Computed values

HfTi5Ni4Zn2 (I4/mmm) was studied in DFT-PBEsol, where its DOS within ~0.4 eV of EF equals 1.095 states/eV per atom. CuIn (I4/m) was studied in r²SCAN-L, where its DOS within ~0.4 eV of EF equals 0.364 states/eV per atom. Within DFT-r2SCAN, Hf2Rh (Fd-3m) is found to have a length of lattice vector a of 12.30 Å. In experiments on it, a = 12.324 Å (Ti2Ni type, X-ray diffraction). Within MACE-MPA-0 (machine-learned potential), a neutral Hf interstitial in VHf3TaS10 (P3m1) (45-atom cell, from the pure elements) (remark: doubtful: it includes the strain energy of another functional's geometry) is found to have a ΔEf of -1.59 eV.